B in place of one Si atom 1.6 Å below the Ni/Si-terminated NiSi(010) surface, axes b < a < c by rev-vdW-DF2 → height of B above the clean surface's top atoms -1.71 Å, displacement of B from the lattice site 0.17 Å, distance from B to the nearest Ni 2.03 Å, distance from B to the nearest Si 2.38 Å, Bader charge of B -0.11 e, largest displacement of a host atom 0.45 Å
Σ41 (443)[1-10] symmetric tilt grain boundary in diamond-cubic Si by HSE06 (remark: from thin grains and few k-points, so it can be tenths of an eV off; the cell has a built-in field) → calculated band gap 1.19 eV, highest occupied level relative to the bulk valence band maximum -0.06 eV, lowest empty level relative to the bulk conduction band minimum 0.00 eV
reaction RhCl(PF3)2(g) + 1/3 Al(CH3)3(g) → Rh(s) + 1/3 AlCl3(g) + 2 PF3(g) + 1/2 C2H6(g) by ωB97M-V with measured sublimation enthalpies (remark: this method missed its lab check) → reaction enthalpy at 298 K -1.91 eV
2H-MoS2 (P63/mmc) with Re on 12.5% of the Mo sites (2.3×10²¹ cm⁻³), bulk layered crystal, periodic array of neutral dopants, at the undoped r2SCAN+rVV10 lattice, no spin-orbit coupling by TASK on r2SCAN+rVV10 geometries (remark: not checked against measurements) → number of free electrons per dopant 1
gas-phase dissociative ionization e⁻ + ZnH(OMe) → ZnH + OCH3⁺ (rearranged) + 2 e⁻ by CCSD(T)//ωB97X-D3(BJ) (remark: not checked against measurements) → thermochemical threshold energy at 0 K 11.03 eV
InGaZnO4:Y (R3m) at a doping concentration of 7.7×10²⁰ cm⁻³ (6.25% of Ga replaced), host crystal with unmixed Ga and Zn layers at its undoped r2SCAN lattice constants, regularly spaced neutral dopants, without spin-orbit effects by TASK on r2SCAN geometries (remark: not checked against measurements) → number of free carriers per dopant in the host's bands 0.00
the intermediate in the aqueous cleavage of the Si-O bond of Si(OH)3-OSiH3 (a cluster model of SiO2) by OH⁻, 3 further explicit waters, etchant at 1 mol/L, associative path; at this point: adduct by B3LYP-D4/C-PCM → Si-O distance (bond to the leaving group) 1.771 Å
amorphous indium gallium zinc oxide with an atomic ratio of In:Ga:Zn = 3:1:1, Zn atom (bonded to 5 O; 3.69 Å from the defect) at an O vacancy holding one H (charge +1; as H on metal; the missing O was bonded to 2 In and 1 Zn; nearest metals In at 1.8 Å, Zn at 1.9 Å, In at 2.1 Å, In at 3.3 Å and Zn at 3.4 Å) by r2SCAN (remark: not checked against measurements; a learned potential made the glass; includes a lasting rearrangement of the glass; without the cell's charged background, about 0.2 eV higher per unit of positive charge; with the core hole its sign may differ) → initial-state Zn 1s binding-energy shift (relative to its element's mean in the defect-free film) -0.14 eV, initial-state Zn 1s binding-energy shift (relative to the same atom without the defect) -0.01 eV
5-atom titanium cluster on the (111) surface of copper, lowest-energy geometry found, no chemical reaction with the support by r2SCAN+rVV10 (remark: this method missed its lab check) → binding energy per atom against isolated adatoms (positive if bound) 0.52 eV, energy to detach one atom as an isolated adatom 0.72 eV, energy per atom relative to the bulk metal 0.95 eV, binding energy per atom against free atoms (positive if bound) 3.92 eV, energy to split into adsorbed clusters of 3 and 2 atoms 1.02 eV
rhombohedral GeTe, point defect Ta_Ge by r2SCAN+rVV10 (remark: the spin is unsure) → unpaired electrons (charge +3) 0.0, unpaired electrons (charge +2) 1, unpaired electrons (charge +1) 2, local moment on the Ta atom (charge +2, in its PAW sphere) 0.39 μB, local moment on the Ta atom (charge +1, in its PAW sphere) 0.83 μB
Zr in place of Hf at the head-to-tail 90° domain wall on (011) in polar orthorhombic (Pca21) Hf0.5Zr0.5O2, a twin that exchanges b and c, by the operation (a,c,b), cations ordered in planes that alternate along a, charge 0, defect at (0, 0, 0) of the non-polar parent's cell, one defect per 75 Å² of wall by HSE06 on r2SCAN+rVV10 geometries (remark: not checked against measurements) → binding energy to the wall (positive if they attract) 0.003 eV, size of its energy difference between the two domains 0.001 eV
amorphous TiO2 with 4.1 OH per nm², reaction Hf(MeCp)2Me(OMe) → Hf(MeCp)2(OMe)* + Me* (Hf(MeCp)2Me(OMe) = methoxo(methyl)bis(methylcyclopentadienyl)hafnium), 1.46 nm² cell, gas at 10 Pa by transition-state theory on rev-vdW-DF2//r2SCAN+rVV10 (remark: this method missed its lab check on sticking probabilities; a lower path may exist; one patch of a glass that a learned potential made; the product can fall back, so it assumes a further step that takes 1 s; the saddle covers only part of the step; with estimated vibrations) → log10 of the net rate per site in s⁻¹, ignoring competing reactions (150 °C) -4.3, log10 of the net rate per site in s⁻¹, ignoring competing reactions (250 °C) -7.0, log10 of the net rate per site in s⁻¹, ignoring competing reactions (350 °C) -8.7, log10 of the net rate per site in s⁻¹, ignoring competing reactions (450 °C) -10.0
interstitial H at the Al3Sc(111)/Ti(0001) coincidence interface, interfacial solute density of one atom per 0.87 nm², 1:4 surface cells in coincidence at 0°, titanium layer strained by -1.6% and -1.6% by r2SCAN (remark: not checked against measurements; an idealized interface, with no sites tried inside the Ti; the conductor would break within itself first) → free-surface segregation energy from an interstitial site in bulk Al3Sc (negative if bound) (solute on the Al3Sc fracture surface) -1.23 eV
α-Al2O3 (0001) (hydroxylated, bridging OH: 15.3 nm⁻²), C atom (in C10H24MoN3; bonded to N and 3 C; one of 2 alike) of the adsorbed product of the step O-H* + Mo(NtBu)2(NMe2)2 → O-Mo(NtBu)2(NMe2)* + HNMe2, adsorption density 0.73 nm⁻² by r2SCAN ΔSCF on r2SCAN+rVV10 geometries (remark: its lab check passed, but had no case like this; the product may have lower forms) → core-level C 1s binding energy (from the vacuum level of the adsorbate-free surface, calibrated to one measured line) 290.50 eV
gaseous Pd(allyl)2, name: bis(allyl)palladium by PBE0-D3(BJ)//ωB97X-D3(BJ) (remark: not checked against measurements) → vertical ionization energy 7.61 eV, adiabatic ionization energy 7.29 eV
gas-phase ion-pair formation e⁻ + MgCp(SH) → Mg(SH)⁺ + Cp⁻ + e⁻ by CCSD(T)//ωB97X-D3(BJ) (remark: not checked against measurements) → thermochemical threshold energy at 0 K 9.12 eV
TiN(111)–Hf0.5Zr0.5O2–TiN(111) sandwich structure with Hf0.5Zr0.5O2 in the orthorhombic phase, Ti atom (bonded to 3 N at 2.05 to 2.10 Å, 1 O at 2.31 Å and 1 Zr at 3.46 Å; in the electrode's outer plane that the polarization points towards) in a stack by r2SCAN (remark: one small model of the interface; the stack's own moments are left out) → Bader charge of Ti (ground state) 1.21 e
amorphous InGaZnO4 with a low mass density of 5.24 g cm⁻³, Ga atom (bonded to 4 O; 3.46 Å from the defect) at an O vacancy holding one H (charge -1; as H on metal; the missing O was bonded to 2 In and 1 Ga; nearest metals In at 1.6 Å, In at 2.0 Å, In at 2.9 Å, In at 3.5 Å and Ga at 3.5 Å) by r2SCAN (remark: not checked against measurements; a learned potential made the glass; metals trap two of the electrons, and in HSE06 such forms are almost never as stable as charge +1; without the cell's charged background, about 0.2 eV higher per unit of positive charge; with the core hole its sign may differ) → initial-state Ga 1s binding-energy shift (relative to its element's mean in the defect-free film) -0.08 eV, initial-state Ga 1s binding-energy shift (relative to the same atom without the defect) -0.24 eV
the reaction C2H5* → C2H4* + H* on Ir(211) by rev-vdW-DF2 (remark: this method missed its lab check) → activation barrier from the adsorbed reactant 0.31 eV
the reaction Mo(N(CH3)2)4* → Mo(N(CH3)2)3* + N(CH3)2* on Mo(110) precovered with 3.4 N(CH3)2 per nm², 1.75 nm² cell by r2SCAN+rVV10//rev-vdW-DF2 (remark: the same calculation in rev-vdW-DF2 missed its lab check on clean surfaces' barriers) → activation barrier from the adsorbed reactant 0.36 eV, energy of the transition state relative to the gas-phase reactant -0.91 eV, energy of the transition state less that on the clean surface, both relative to the gas 3.44 eV
gas-phase dissociative ionization e⁻ + SnH2Et → SnH2 + C2H5⁺ + 2 e⁻ by B2GP-PLYP-D3(BJ)//ωB97X-D3(BJ) (remark: not checked against measurements) → thermochemical threshold energy at 0 K 9.61 eV
Hf-site Co in free-standing 1T-HfS2 single layer by HSE06 (remark: the defect holds the carrier little better than the perfect sheet does; such values missed their lab check) → transition level above valence band (+2/+1) -0.28 eV, transition level below conduction band (+2/+1) 2.46 eV, transition level relative to the vacuum level (+2/+1) -7.33 eV
MgO:Be (rock salt, 4 Be_Mg in 16 f.u.), -1% equibiaxial strain in the (111) film plane, single quasirandom cell in space group P1, a ≤ b ≤ c in the pseudocubic frame by PBEsol (remark: the same calculation in r2SCAN+rVV10 missed its lab check; for one orientation of the dopants; r2SCAN+rVV10 missed a lab check of how strain shifts anatase's soft mode) → soft-mode frequency along a 380 cm-1, soft-mode frequency along b 465 cm-1, soft-mode frequency along c 434 cm-1, soft-mode share of the ionic permittivity along a 0.13, soft-mode share of the ionic permittivity along b 0.08, soft-mode share of the ionic permittivity along c 0.10
otherwise clean GaN(10-10) surface, reaction In(CH3)3(g) + NH2* → NH(In(CH3)2)* + CH4(g) (exchange with a surface group; the two bonds swap partners) at a surface Ga atom, H bonded to a neighbouring N, A = 1.32 nm² per cell by ωB97M-V//r2SCAN+rVV10 (remark: not checked against measurements; a lower path may exist; other bonds change too) → activation barrier (from the start of the path) 2.20 eV, transition-state energy (relative to the separated reactants) 0.23 eV, reverse barrier (from the adsorbed products) 2.68 eV